Computed values

[MACE-MPA-0 (machine-learned potential)] Y3ScIn4 (space group P4/mmm): C44 = 37.14 GPa, ν_VRH = 0.366
[DFT-HSE06] Mg2YAu (space group F-43m), substitutional scandium on the yttrium site, 1 in 8: mean density of states in a window of roughly ±0.4 eV centred on EF = 0.394 states/eV per atom
[DFT-HSE06] Ti3Pt2NiSi3 (space group P3m1), neutral nickel vacancy, 36-atom cell, from the pure elements: ΔEf = 2.72 eV
[PET-OMat-S (machine-learned potential)] Pd5Au2Zn2 (space group C2/m), neutral Pd vacancy (next to 3 Au, 6 Pd and 3 Zn), 36-atom cell, from the pure elements: ΔEf = 1.17 eV
[DFT-PBEsol] La2Cu3AuAs4 (space group P-4m2), neutral La vacancy, 40-atom cell: mean density of states in a window of roughly ±0.4 eV centred on EF = 0.279 states/eV per atom
[DFT-r2SCAN] (100)-oriented Ta3TiC4 surface (space group I4/mmm), 4.4 Å film: surface energy per unit area = 1.90 J/m²
[DFT (LDA)] Sc3Cu4Si4 (space group C2/m), Pb substituting for Si (3-fold site), 1 in 12: mean density of states in a window of roughly ±0.4 eV centred on EF = 0.271 states/eV per atom
[DFT-HSE06] PdNF (space group P-1), neutral palladium vacancy, 36-atom cell: mean density of states in a window of roughly ±0.4 eV centred on EF = 0.115 states/eV per atom
[DFT-r2SCAN] Y2Fe2CSi2 (space group C2/m), neutral yttrium-on-iron antisite defect, 28-atom cell: largest displacement of a host atom = 0.394 Å
[r2SCAN+rVV10] silicon diselenide (space group P21/c), substitutional rhenium on the silicon site (site 2 of 2), 1 in 8: calculated largest eigenvalue gap in the neighborhood of the Fermi level = 0.679 eV, calculated energy separation between the highest filled and lowest empty states = 0.679 eV; vs lab value: undoped SiSe2 (phase not stated): band gap 2.4 eV
[AM05] Lu2Cu2In (space group P4/mbm) (remark: doubtful: it includes the strain energy of another functional's geometry): formation energy from the elements = -0.36 eV/atom
[DFT-PBEsol] Pd2In3 (space group P-3m1), Nb substituting for Pd, 8.33% Nb: mean density of states in a window of roughly ±0.4 eV centred on EF = 0.385 states/eV per atom
[DFT-HSE06] BaO6Cl2 (space group Fdd2), substitutional fluorine on the oxygen site (site 2 of 3), 1 in 24: calculated largest eigenvalue gap in the neighborhood of the Fermi level = 3.790 eV, calculated energy separation between the highest filled and lowest empty states = 2.818 eV, net spin magnetisation per cell = 1 μB, maximum local spin moment = 0.236 μB
[DFT-r2SCAN] Sc4Ni3PtSe14 (space group R-3m): formation energy from the elements = -0.93 eV/atom
[DFT-PBEsol] Hf4NiAl (space group I422), neutral hafnium-on-nickel antisite defect, 24-atom cell: mean density of states in a window of roughly ±0.4 eV centred on EF = 1.019 states/eV per atom
[OFR2] (100)-oriented SrNi2Ga2 surface (space group P4/nmm), 8.4 Å film (remark: doubtful: it includes the strain energy of another functional's geometry): surface energy per unit area = 1.11 J/m²